compound & system & functional & remark & result \\
\hline
α-cristobalite SiO$_2$(101) surface with 4.9 single silanol groups per nm² & O atom (in C6H18N3O3Sn; bonded to 2 O) of the adsorbed product of the step O-Sn(NMe2)3* + O3 → O-Sn(NMe2)2(NMeCH2-OOOH)* (earlier: Sn(NMe2)4 binds at O-H and loses NMe2 as HNMe2), 0.61 nm⁻² coverage & r2SCAN on r2SCAN+rVV10 geometries & the product may have lower forms & ground-state Bader charge of O -0.09 e \\
HfO$_2$($\bar{1}$11) (monoclinic, hydroxylated, 2.3 terminal OH nm⁻² + 2.3 bridging OH nm⁻²) & O atom (bonded to C, and to Hf of the surface; O-C 1.28 Å, O-surface Hf 2.22 Å) of intact adsorbed Mo(CO)6, 0.76 nm⁻² coverage & r2SCAN on r2SCAN+rVV10 geometries & a bond of the surface opens & ground-state Bader charge of O -1.24 e; Bader atomic charge q(O) in the core-hole final state, hole charge counted -0.74 e; adsorbate's uptake of Bader electrons in response to core ionisation (overstates the charge transfer) 0.26 \\
amorphous Al$_2$O$_3$ bearing 7.2 OH groups per square nanometer & surface O atom (bonded to 3 Al; 3.0 Å below the adsorbate-free surface's top heavy atom) beside reacted SiMe3Cl (split into C3H9Si (on O) and Cl (with no bond to the surface)), 0.90 nm⁻² coverage & r2SCAN on r2SCAN+rVV10 geometries & one small patch, and a learned potential made the glass; the surface is metastable, as it has a lower form; other products may be lower & ground-state Bader charge of O -1.66 e; Bader atomic charge q(O) in the core-hole final state, hole charge counted -0.93 e \\
clean amorphous InGaZnO$_4$ surface & surface O atom (bonded to Ga and In, and to Si of the adsorbate; 0.1 Å below the adsorbate-free surface's top heavy atom) beside intact adsorbed Si2Cl6, 0.86 nm⁻² coverage & r2SCAN on r2SCAN+rVV10 geometries & one small patch, and a learned potential made the glass; at best metastable, as a reacted form is lower & ground-state Bader charge of O -1.45 e; Bader atomic charge q(O) in the core-hole final state, hole charge counted -0.88 e \\